{"formula": "Sc3Mn2IrGe3", "sg": "Amm2, no. 38", "xc": "DFT-PBEsol", "energy of formation [eV per atom]": -0.7}